1. SiO₂(101) (α-cristobalite, 4.9 F nm⁻²), C atom (bonded to 3 H and N; one of 8 alike) of intact adsorbed Sn(NMe2)4, adsorbed at an areal density of 0.61/nm²: r2SCAN ΔSCF on r2SCAN+rVV10 geometries (remark: not checked against measurements) ΔEB(C 1s) vs. gas-phase Sn[N(CH3)2]4 (C bonded to 3 H and N) 0.81 eV, initial-state contribution to the C 1s core-level shift relative to C bonded to 3 H and N in gas-phase Sn(NMe2)4 1.25 eV, ΔBE_FS(C 1s) vs. C bonded to 3 H and N in gas-phase Sn(N(CH3)2)4 -0.44 eV
2. am-HfO₂ with a surface OH concentration of 6.7 per nm², C atom (bonded to 3 H and Si; one of 2 alike) of intact adsorbed SiMe2Cl2, adsorbed at an areal density of 0.84/nm²: r2SCAN ΔSCF on r2SCAN+rVV10 geometries (remark: not checked against measurements; one small patch, and a learned potential made the glass; at best metastable, as a reacted form is lower; a bond of the surface opens) core-level C 1s binding-energy shift (relative to C bonded to 3 H and Si in gaseous SiMe2Cl2) -1.58 eV, initial-state part of the C 1s shift (relative to C bonded to 3 H and Si in gaseous SiMe2Cl2) -0.50 eV, final-state (screening) part of the C 1s shift (relative to C bonded to 3 H and Si in gaseous SiMe2Cl2) -1.08 eV
3. hydroxylated (0001) surface of α-Al₂O₃ with a bridging OH density of 15.3 nm⁻², C atom (in a molecule with no bond to the surface; bonded to 2 H, C and P) of intact adsorbed BuPO3H2, adsorbed at an areal density of 0.73/nm²: r2SCAN ΔSCF on r2SCAN+rVV10 geometries (remark: not checked against measurements) core-level C 1s binding-energy shift (relative to C bonded to 2 H, C and P in gaseous BuPO3H2) -1.30 eV, initial-state part of the C 1s shift (relative to C bonded to 2 H, C and P in gaseous BuPO3H2) -0.58 eV, final-state (screening) part of the C 1s shift (relative to C bonded to 2 H, C and P in gaseous BuPO3H2) -0.72 eV
4. 0.25 ML O(fcc)/Ir(111)-(2×2), C atom (in C4H12NSi; bonded to 3 H and Si; one of 2 alike) of reacted SiMe3(NMe2) (split into C4H12NSi (on Ir and O) and CH3 (on O)), adsorbed at an areal density of 0.98/nm²: r2SCAN ΔSCF on r2SCAN+rVV10 geometries (remark: not checked against measurements; other products may be lower; the hole is probably overscreened in this small cell) core-level C 1s binding-energy shift (relative to C bonded to 3 H and Si in gaseous SiMe3(NMe2), after adding the adsorbate-free surface's work function) 0.22 eV